DFT results

According to r2SCAN shifted to the HSE06 gap, InHfF5 [P2_1/c] has an onset of direct absorption at 1 per μm of 4.16 eV, a calculated onset above band gap of 0.06 eV, an onset of direct absorption at 10 per μm of 4.18 eV, a direct absorption at 589 nm of 0.00 per μm and an efficiency of an ideal solar cell 0.5 μm thick by direct absorption of 0.0 %.